Simulation summary

We ran HSE06 on monoclinic NaPbMnBr5 [C2/c, No. 15] and found that its largest unsigned sphere-projected magnetic moment among manganese sites is 4.43 μB.
We ran HSE06 on rhombohedral NaLi2CeBr6 [R3, No. 146] and found that its largest unsigned sphere-projected magnetic moment among cerium sites is 0.99 μB.
We ran HSE06 on triclinic Co4B2S6O25 [P-1, No. 2] and found that its largest unsigned sphere-projected magnetic moment among cobalt sites is 2.65 μB.
We ran HSE06 on triclinic CuMn2CrO6 [P1, No. 1] and found that its largest unsigned sphere-projected magnetic moment among manganese sites is 3.33 μB, its largest unsigned sphere-projected magnetic moment among chromium sites is 2.38 μB and its largest unsigned sphere-projected magnetic moment among copper sites is 0.73 μB.
We ran HSE06 on tetragonal CuMg4O5 [I4/mmm, No. 139] and found that its largest unsigned sphere-projected magnetic moment among copper sites is 0.78 μB.
When RbMnCrF6 [P312] is calculated with HSE06, the largest unsigned sphere-projected magnetic moment among manganese sites is 4.29 μB and the largest unsigned sphere-projected magnetic moment among chromium sites is 2.45 μB.
We ran HSE06 on monoclinic Mn3O2F4 [C2/m, No. 12] and found that its largest unsigned sphere-projected magnetic moment among manganese sites is 4.21 μB.
We ran HSE06 on trigonal TlW2MoO8 [P-3m1, No. 164] and found that its largest unsigned sphere-projected magnetic moment among molybdenum sites is 1.66 μB.